At the PBEsol on HSE06 geometries level, the (N(O) + Ba(Hf)) complex in baddeleyite-type HfO2 (charge +2, spin 1/2, on the O site with 3 Hf at a mean 2.08 Å, about C1 symmetry, nucleus: O with 3 Hf at 2.06 to 2.10 Å, 2.53 Å from the atom with the most spin) shows a ¹⁷O hyperfine coupling (Axx + Ayy + Azz)/3 of -5.20 MHz, an anisotropic part b of the ¹⁷O hyperfine interaction (A∥ = a_iso + 2b) of -5.04 MHz, a ¹⁷O quadrupole coupling constant of -0.89 MHz and a net spin within the atom's Voronoi cell of 0.031 electrons. At the r²SCAN on HSE06 geometries level, the (Y(Al) + C(O)) complex in α-Al2O3 (charge 0, spin 1, about C1 symmetry, nucleus: O with 3 Al at 1.83 to 2.02 Å and 1 Y at 2.26 Å, 2.69 Å from the atom with the most spin) (remark: in a test radical the isotropic part was over 25% off the all-electron value) shows a ¹⁷O hyperfine coupling (Axx + Ayy + Azz)/3 of -13.8 MHz and an anisotropic part b of the ¹⁷O hyperfine interaction (A∥ = a_iso + 2b) of -4.68 MHz. At the hybrid DFT (HSE06) level, Ga on Hf's site next to a vacancy of O in HfZrO4 (Pc) (polar orthorhombic phase, Hf and Zr in alternate (001) planes, charge -2, spin 1/2, on the O site with 2 Hf and 1 Zr at a mean 2.11 Å, about C1 symmetry, nucleus: O with 1 Hf at 2.02 Å, 1 Ga at 2.04 Å and 1 Zr at 2.15 Å, 4.19 Å from the atom with the most spin) shows a ¹⁷O hyperfine coupling (Axx + Ayy + Azz)/3 of -17.0 MHz, an anisotropic part b of the ¹⁷O hyperfine interaction (A∥ = a_iso + 2b) of -1.89 MHz, a ¹⁷O quadrupole coupling constant of -2.32 MHz, an asymmetry of the EFG tensor of 0.86, a net spin within the atom's Voronoi cell of 0.017 electrons and a s-orbital spin population in the atom's PAW sphere of 0.002 electrons. According to PBEsol on HSE06 geometries, Ga(Zr) in monoclinic ZrO2 (P21/c) (charge +2, spin 3/2, about C1 symmetry, nucleus: O with 3 Zr at 2.18 to 2.24 Å, 2.62 Å from the atom with the most spin) (remark: a lower, rearranged state exists) has a ¹⁷O hyperfine coupling (Axx + Ayy + Azz)/3 of -7.83 MHz, an anisotropic part b of the ¹⁷O hyperfine interaction (A∥ = a_iso + 2b) of -28.0 MHz, a ¹⁷O quadrupole coupling constant of -8.15 MHz and a net spin within the atom's Voronoi cell of 0.556 electrons. At the hybrid DFT (HSE06) level, Rh(Ga) in β-Ga2O3 (C2/m) (charge +1, spin 1/2, on the Ga site with 6 O at a mean 2.00 Å, about Cs symmetry, nucleus: O with 3 Ga at 1.90 to 2.13 Å and 1 Rh at 1.98 Å, 1.98 Å from the atom with the most spin) shows a ¹⁷O hyperfine coupling (Axx + Ayy + Azz)/3 of -1.27 MHz, an anisotropic part b of the ¹⁷O hyperfine interaction (A∥ = a_iso + 2b) of -5.39 MHz, a net spin within the atom's Voronoi cell of 0.022 electrons and a PAW-sphere p spin population of the atom of 0.012 electrons. At the r²SCAN on HSE06 geometries level, Bi(Y) in cubic Y2O3 (charge +1, spin 1/2, on the Y site with 6 O at a mean 2.28 Å, about S6 symmetry, nucleus: O with 1 Bi at 2.26 Å and 3 Y at 2.29 to 2.37 Å, 2.26 Å from the atom with the most spin, mean of 6 alike) (remark: this charge is never the stable one; in a test radical the isotropic part was over 25% off the all-electron value) shows a ¹⁷O hyperfine coupling (Axx + Ayy + Azz)/3 of -43.1 MHz and an anisotropic part b of the ¹⁷O hyperfine interaction (A∥ = a_iso + 2b) of -19.3 MHz. According to r²SCAN on HSE06 geometries, the (P(Si) + F(O)) complex in hafnon (HfSiO4) (charge -1, spin 1/2, about C1 symmetry, nucleus: O with 1 Si at 1.66 Å and 2 Hf at 2.11 to 2.12 Å, 2.71 Å from the atom with the most spin) (remark: this charge is never the stable one; in a test radical the isotropic part was over 25% off the all-electron value) has a ¹⁷O hyperfine coupling (Axx + Ayy + Azz)/3 of -15.0 MHz and an anisotropic part b of the ¹⁷O hyperfine interaction (A∥ = a_iso + 2b) of -1.70 MHz.